Computed values

Q: What does transition-state theory on rev-vdW-DF2//r2SCAN+rVV10 (no better than guessing on published processes) give for the initial uptake of MoCl5 after the inhibitor (dimethylamino)trimethylsilane (100 Pa; a full layer wherever it stays) on TiN(111), with a full layer of NH in the places of the next N versus amorphous SiO2 with 4.1 OH per nm² (at 10 Pa precursor) (remark: this method missed its lab check on sticking probabilities; first steps on ideal surfaces, not a film's selectivity; one patch of a glass that a learned potential made; the slab has a lower form; this approach missed its lab check on selectivity)?
A: The log10 of the uptake rate on NH-covered TiN over that on SiO2 (250 °C) is 17.3.